Calculated properties

HSE06 gives the Ca_{Ga}-Ga_{i} associate in beta-Ga2O3 in C2/m (charge +1, spin 1/2, on the Ga site with 6 O at a mean 2.00 Å, about C1 symmetry, nucleus: Ca with 6 O at 2.16 to 2.30 Å, part of the defect, 5.9 Å from the atom with the most spin) (remark: this charge is never the stable one; the isotropic part lacks core polarization) a smallest principal ⁴³Ca hyperfine interaction constant by absolute value of 0.00 MHz, a middle principal ⁴³Ca hyperfine interaction constant by absolute value of 0.01 MHz and a principal ⁴³Ca hyperfine coupling largest in magnitude of -0.13 MHz.